We ran DD-RSH-CAM on the Ta_Zn defect in tetragonal ordered Mg₀.₅Zn₀.₅Se (P4̄m2, #115) (chemically ordered alloy) (remark: a charge may not be stable) and found that its q_min (lowest stable charge state) is -1 e. We ran ωB97X-D3(BJ) on gaseous SeCl(OtBu) (name: (tert-butoxo)chloroselenium) and found that its internuclear separation R(Se–Cl) is 2.166 Å, its internuclear separation R(Se–O) is 1.756 Å and its ∠Cl–Se–O is 101 degrees. We ran harmonic transition-state theory on optB88-vdW//rev-vdW-DF2 on CH₃OH* → CH₃O* + H* on Cp-precovered Ir(111) (1.9 Cp/nm²) (1.61 nm² surface supercell) (remark: the same calculation in rev-vdW-DF2 missed its lab check on clean surfaces' barriers; the layer has a lower arrangement that the search missed; any barrier to entering the layer is left out) and found that its decadic logarithm of the reactive sticking coefficient at 300 °C in the absence of blocking by the layer is -3.3. We ran HISS on Ag on In's site in zinc-blende InP (F-43m) (net spin 1 μB at charge -1 and 0 μB at charge -2) (remark: such values missed their lab check) and found that its ΔE_rel at q = -1, initial geometry q = -2 is 0.15 eV, its Huang–Rhys factor S for relaxation in charge state -1 from the geometry of charge state -2 is 10, its effective phonon energy at charge -1, -1/-2 configuration coordinate is 13 meV, its ΔE_rel at q = -2, initial geometry q = -1 is 0.18 eV, its Huang–Rhys factor S for relaxation in charge state -2 from the geometry of charge state -1 is 11 and its effective phonon energy at charge -2, -1/-2 configuration coordinate is 15 meV.